K₃Tl₂AuO₂Te (P4̄m2, #115) | SevenNet-0 (machine-learned potential) | min. optical phonon freq. at Γ (imag. as negative): -87.92 cm^-1
PbCd₂Te₃ (C2/c, #15) | PET-OMAD-S (machine-learned potential) | min. optical phonon freq. at Γ (imag. as negative): 32.60 cm^-1
Ag₂MgSiSeTe₃ (Cm, #8) | PET-MAD-S 1.6+D3(BJ) (machine-learned potential) | min. optical phonon freq. at Γ (imag. as negative): 36.14 cm^-1
TlGeS₃ (P3̄1m, #162) | rev-vdW-DF2 | min. optical phonon freq. at Γ (imag. as negative): 22.17 cm^-1
C₇H₄NiO₂S₇ (C2/c, #15), pressurized to 2 GPa | r2SCAN+D3(BJ) | min. optical phonon freq. at Γ (imag. as negative): 45.31 cm^-1
BaCuSi₂ (Cmcm, #63) | PET-OMat-S (machine-learned potential) | min. optical phonon freq. at Γ (imag. as negative): -78.52 cm^-1
RuNiCo₆ (Pmm2, #25) | MACE-MPA-0 (machine-learned potential) | min. optical phonon freq. at Γ (imag. as negative): 106.2 cm^-1
GaAl₂P₃ (P3m1, #156), +1.6% axial strain along [0001] at fixed cross-section | MACE-MPA-0 (machine-learned potential) | min. optical phonon freq. at Γ (imag. as negative): 85.01 cm^-1
C₄H₄N₈O₂ (P2₁/c, #14) | r2SCAN+D3(BJ) | min. optical phonon freq. at Γ (imag. as negative): 53.16 cm^-1
Cu₃AsSe₄ (P4̄3m, #215) | vdW-DF-C09 | min. optical phonon freq. at Γ (imag. as negative): 47.74 cm^-1
HfFeIr₂Co₂Al₂ (P4̄m2, #115) | MACE-MPA-0 (machine-learned potential) | min. optical phonon freq. at Γ (imag. as negative): 96.26 cm^-1
NbTiPt₆ (P4/mmm, #123) | MACE-MPA-0 (machine-learned potential) | min. optical phonon freq. at Γ (imag. as negative): 79.00 cm^-1
PdCo₃GeSi₃ (R3, #146) | PET-OMat-S (machine-learned potential) | min. optical phonon freq. at Γ (imag. as negative): 117.4 cm^-1
AuVO₃ (R3̄, #148) | DFT (PBEsol) | min. optical phonon freq. at Γ (imag. as negative): 57.91 cm^-1 | strong-absorption onset (α = 10 μm⁻¹): 1.230 eV | reflectivity at 589 nm: 43.97 % | real part of the complex refractive index at 589 nm: 3.619 | extinction coefficient at 589 nm: 2.122 | real part of the complex refractive index at 193 nm: 1.915
B₄N₂PAs (Cm, #8) | MACE-MPA-0 (machine-learned potential) | min. optical phonon freq. at Γ (imag. as negative): 200.1 cm^-1
Ir₇Al (I4/mmm, #139) | SevenNet-l3i5 (machine-learned potential) | min. optical phonon freq. at Γ (imag. as negative): 81.68 cm^-1